Simulation summary

At the B2GP-PLYP-D3(BJ)//ωB97X-D3(BJ) level, gaseous SnF(hmds) (name: (bis(trimethylsilyl)amido)fluorotin) (remark: not checked against measurements) shows a vertical ionization energy of 8.90 eV, an adiabatic ionization energy of 8.12 eV, a vertical electron affinity of 0.63 eV, an adiabatic electron affinity of 1.00 eV and an anion vertical detachment energy of 1.37 eV. At the CCSD(T)//ωB97X-D3(BJ) level, gaseous HfCl4(AsH3) (name: (arsine)tetrachlorohafnium) (remark: not checked against measurements) shows a vertical ionization energy of 10.54 eV, an adiabatic ionization energy of 9.64 eV, a vertical electron affinity of 0.52 eV, an adiabatic electron affinity of 1.05 eV and an anion vertical detachment energy of 1.77 eV. According to B2GP-PLYP-D3(BJ)//ωB97X-D3(BJ), gaseous GeMe3(NiPr2) (name: (diisopropylamino)trimethylgermane) (remark: not checked against measurements) has a vertical ionization energy of 7.34 eV and an adiabatic ionization energy of 6.92 eV. At the r²SCAN-D4//ωB97X-D3(BJ) level, gaseous Mo(CO)5(thf) (name: pentacarbonyl(tetrahydrofuran)molybdenum) (remark: not checked against measurements) shows a vertical ionization energy of 7.62 eV, an adiabatic ionization energy of 7.40 eV, a vertical electron affinity of 0.59 eV, an adiabatic electron affinity (the anion is in loosely held pieces) of 1.26 eV and an anion vertical detachment energy (the anion is in loosely held pieces) of 2.36 eV. According to B2GP-PLYP-D3(BJ)//ωB97X-D3(BJ), gaseous NbCl5(C2H4) (name: pentachloro(ethylene)niobium) (remark: not checked against measurements) has a vertical ionization energy of 10.60 eV, an adiabatic ionization energy (the cation is rearranged) of 9.24 eV, a vertical electron affinity of 2.62 eV, an adiabatic electron affinity of 3.06 eV and an anion vertical detachment energy of 3.27 eV. At the ωB97M-V//ωB97X-D3(BJ) level, gaseous Hf(iPr)(NMe2)3 (name: tris(dimethylamido)(isopropyl)hafnium) (remark: not checked against measurements) shows a vertical ionization energy of 7.73 eV and an adiabatic ionization energy of 6.95 eV. According to PBE0-D3(BJ)//ωB97X-D3(BJ), gaseous YPhCl2 (name: dichloro(phenyl)yttrium) (remark: not checked against measurements) has a vertical ionization energy of 9.10 eV, an adiabatic ionization energy (the cation is rearranged) of 7.70 eV, a vertical electron affinity of 1.00 eV, an adiabatic electron affinity (the anion is rearranged) of 1.29 eV and an anion vertical detachment energy (the anion is rearranged) of 1.49 eV. At the B2GP-PLYP-D3(BJ)//ωB97X-D3(BJ) level, gaseous W(CO)4(NMe3) (name: tetracarbonyl(trimethylamine)tungsten) (remark: not checked against measurements) shows a vertical ionization energy of 7.47 eV, an adiabatic ionization energy (the cation is rearranged) of 7.24 eV, a vertical electron affinity of 0.81 eV, an adiabatic electron affinity of 1.17 eV and an anion vertical detachment energy of 1.53 eV. At the B2GP-PLYP-D3(BJ)//ωB97X-D3(BJ) level, gaseous BMe2(NC4H8) (name: dimethyl(pyrrolidino)borane) shows a vertical ionization energy of 8.68 eV. According to r²SCAN-D4//ωB97X-D3(BJ), gaseous Fe(CO)4(PF3) (name: tetracarbonyl(trifluorophosphine)iron) (remark: not checked against measurements; the double hybrid and the other functionals disagree) has a vertical ionization energy of 8.73 eV and an adiabatic ionization energy of 8.09 eV. At the PBE0-D3(BJ)//ωB97X-D3(BJ) level, gaseous Te(tBu)Cl (name: (tert-butyl)chlorotellurium) (remark: not checked against measurements) shows a vertical ionization energy of 7.96 eV, an adiabatic ionization energy of 7.87 eV, a vertical electron affinity of 0.41 eV, an adiabatic electron affinity of 1.49 eV and an anion vertical detachment energy of 2.52 eV. According to B2GP-PLYP-D3(BJ)//ωB97X-D3(BJ), gaseous LaCp2H (name: bis(cyclopentadienyl)hydridolanthanum) (remark: not checked against measurements) has a vertical ionization energy of 7.76 eV, an adiabatic ionization energy (the cation is rearranged) of 6.52 eV, a vertical electron affinity of 0.37 eV, an adiabatic electron affinity of 0.49 eV and an anion vertical detachment energy of 0.49 eV. According to ωB97M-V//ωB97X-D3(BJ), gaseous LaPhCl2 (name: dichloro(phenyl)lanthanum) (remark: not checked against measurements) has a vertical ionization energy of 8.95 eV, an adiabatic ionization energy (the cation is rearranged) of 7.48 eV, a vertical electron affinity of 0.93 eV, an adiabatic electron affinity (the anion is rearranged) of 1.07 eV and an anion vertical detachment energy (the anion is rearranged) of 1.28 eV. According to ωB97M-V//ωB97X-D3(BJ), gaseous Se(OH)(OtBu) (name: (tert-butoxo)(hydroxo)selenium) (remark: not checked against measurements) has a vertical ionization energy of 8.56 eV, an adiabatic ionization energy of 8.07 eV and an adiabatic electron affinity of 0.70 eV. At the r²SCAN-D4//ωB97X-D3(BJ) level, gaseous Cu(dmae)2 (name: bis(2-dimethylaminoethoxo)copper) (remark: not checked against measurements) shows a vertical ionization energy of 6.38 eV, an adiabatic ionization energy of 6.05 eV and an adiabatic electron affinity (the anion is rearranged) of 0.71 eV. At the PBE0-D3(BJ)//ωB97X-D3(BJ) level, gaseous Nb(SiMe3)Cl4 (name: tetrachloro(trimethylsilyl)niobium) (remark: not checked against measurements) shows a vertical ionization energy of 8.61 eV, an adiabatic ionization energy (the cation is rearranged) of 6.69 eV, a vertical electron affinity of 2.12 eV, an adiabatic electron affinity of 2.58 eV and an anion vertical detachment energy of 2.98 eV. At the B2GP-PLYP-D3(BJ)//ωB97X-D3(BJ) level, gaseous Y(NEtMe)2(OH) (name: bis(ethylmethylamido)(hydroxo)yttrium) (remark: not checked against measurements) shows a vertical ionization energy of 7.37 eV, an adiabatic ionization energy (the cation is rearranged) of 6.67 eV, a vertical electron affinity of 0.12 eV, an adiabatic electron affinity of 0.37 eV and an anion vertical detachment energy of 0.68 eV. At the PBE0-D3(BJ)//ωB97X-D3(BJ) level, gaseous Pt(C2Me2)(CO)2 (name: (2-butyne)dicarbonylplatinum) (remark: not checked against measurements) shows a vertical ionization energy of 8.28 eV and an adiabatic ionization energy of 8.02 eV. According to r²SCAN-D4//ωB97X-D3(BJ), gaseous SbMe2(NEt2) (name: (diethylamido)dimethylantimony) (remark: not checked against measurements) has a vertical ionization energy of 7.32 eV and an adiabatic ionization energy of 6.79 eV. According to PBE0-D3(BJ)//ωB97X-D3(BJ), gaseous Sc(tBu)Cl2 (name: (tert-butyl)dichloroscandium) (remark: not checked against measurements) has a vertical ionization energy of 8.25 eV, an adiabatic ionization energy (the cation is rearranged) of 7.47 eV, a vertical electron affinity of 0.74 eV, an adiabatic electron affinity of 1.19 eV and an anion vertical detachment energy of 1.58 eV. According to PBE0-D3(BJ)//ωB97X-D3(BJ), gaseous Zr(NMe2)3(OSiH3) (name: tris(dimethylamido)(siloxo)zirconium) (remark: not checked against measurements) has a vertical ionization energy of 7.54 eV and an adiabatic ionization energy of 6.87 eV. At the CCSD(T)//ωB97X-D3(BJ) level, gaseous Mo(NtBu)F (name: (tert-butylimido)fluoromolybdenum) (remark: not checked against measurements; spin-contaminated) shows a vertical ionization energy of 7.94 eV. According to B2GP-PLYP-D3(BJ)//ωB97X-D3(BJ), gaseous Sc(OH)(OiPr)2 (name: hydroxodiisopropoxoscandium) (remark: not checked against measurements) has a vertical ionization energy of 9.59 eV, an adiabatic ionization energy of 8.83 eV, an adiabatic electron affinity of 0.24 eV and an anion vertical detachment energy of 0.57 eV. At the ωB97M-V//ωB97X-D3(BJ) level, gaseous SeMe(NHtBu) (name: (tert-butylamido)(methyl)selenium) (remark: not checked against measurements) shows a vertical ionization energy of 8.18 eV. At the ωB97M-V//ωB97X-D3(BJ) level, gaseous PtF(acac) (name: (acetylacetonato)fluoroplatinum) (remark: not checked against measurements) shows a vertical ionization energy of 8.71 eV, an adiabatic ionization energy of 8.47 eV, a vertical electron affinity of 1.31 eV, an adiabatic electron affinity of 1.88 eV and an anion vertical detachment energy of 2.44 eV. At the r²SCAN-D4//ωB97X-D3(BJ) level, gaseous MnCp(CO)(SMe2) (name: carbonyl(cyclopentadienyl)(dimethyl sulfide)manganese) (remark: not checked against measurements; this method's vertical and adiabatic electronic energies are in an impossible order, so at least one is poor) shows a vertical ionization energy of 6.15 eV. At the ωB97M-V//ωB97X-D3(BJ) level, gaseous Co(EtCp)F (name: (ethylcyclopentadienyl)fluorocobalt) (remark: not checked against measurements; spin-contaminated) shows a vertical ionization energy of 8.38 eV. At the PBE0-D3(BJ)//ωB97X-D3(BJ) level, gaseous SbH2(NiPr2) (name: (diisopropylamido)dihydridoantimony) (remark: not checked against measurements) shows a vertical ionization energy of 7.54 eV. At the ωB97M-V//ωB97X-D3(BJ) level, gaseous V(SiMe3)Cl3 (name: trichloro(trimethylsilyl)vanadium) (remark: not checked against measurements) shows a vertical ionization energy of 8.33 eV, an adiabatic ionization energy (the cation is rearranged) of 6.50 eV, a vertical electron affinity of 2.58 eV, an adiabatic electron affinity of 3.23 eV and an anion vertical detachment energy of 3.74 eV. At the CCSD(T)//ωB97X-D3(BJ) level, gaseous IrCp(N2) (name: (cyclopentadienyl)(dinitrogen)iridium) (remark: not checked against measurements) shows a vertical ionization energy of 6.78 eV, an adiabatic ionization energy of 6.63 eV, a vertical electron affinity of 1.08 eV, an adiabatic electron affinity of 1.38 eV and an anion vertical detachment energy of 1.46 eV. According to ωB97M-V//ωB97X-D3(BJ), gaseous SePhCl (name: chloro(phenyl)selenium) (remark: not checked against measurements) has a vertical ionization energy of 8.65 eV, an adiabatic ionization energy of 8.18 eV, a vertical electron affinity of 0.46 eV and an adiabatic electron affinity of 1.70 eV. According to r²SCAN-D4//ωB97X-D3(BJ), gaseous Co(EtCp)(OH) (name: (ethylcyclopentadienyl)(hydroxo)cobalt) (remark: not checked against measurements) has a vertical ionization energy of 7.60 eV, a vertical electron affinity of 0.86 eV, an adiabatic electron affinity of 1.07 eV and an anion vertical detachment energy of 1.15 eV.